Simulation summary

r2SCAN meta-GGA predicts that Y2Au3ZnAl4 in P-4m2 has an E_form of -0.7 eV/atom.
r2SCAN meta-GGA predicts that NbMnRuIr in F-43m has a density of states at the Fermi energy of 0.16 per eV per atom.
r2SCAN meta-GGA predicts that ZrTi2Ga2 in P4/mbm has a 4d-projected local density of states at the Fermi level per eV per zirconium atom of 0.89, a 3d-projected local density of states at the Fermi level per eV per titanium atom of 1.12, a 4s-projected local density of states at the Fermi level per eV per gallium atom of 0.008 and a 4p-projected local density of states at the Fermi level per eV per gallium atom of 0.19.
r2SCAN meta-GGA gives Ca5Ge3H in I4/mcm an average Ca Bader charge of 1.35 e, an average Ge Bader charge of -1.98 e and an average H Bader charge of -0.82 e.
r2SCAN meta-GGA gives WFe2Ni2 in C2/m a 5d-projected local density of states at the Fermi level per eV per tungsten atom of 0.48, a 3d-projected local density of states at the Fermi level per eV per iron atom of 0.57 and a 3d-projected local density of states at the Fermi level per eV per nickel atom of 0.46.
r²SCAN+U+rVV10 gives RbCrVI6 in P312 a Vzz at the I nucleus of -32.8 ×10²¹ V/m², an asymmetry parameter of the electric field gradient at I of 0.97, an abs(CQ) for I of 546 MHz and a highest zero-field quadrupole resonance frequency of the I nuclei of 145 MHz.
r2SCAN meta-GGA predicts that Mg2ZrZn4 in Immm has a σ_abs/V for a small spherical nanoparticle in water at λ = 400–700 nm of 13 μm²/μm³ and a σ_abs/V for a small spherical nanoparticle in water at λ = 700–1350 nm of 3.8 μm²/μm³.
r²SCAN+rVV10 gives Sc3In3ZrSe8 in R-3m an ε′(633 nm) of 14 and an imaginary part of the dielectric function at 633 nm of 5.6.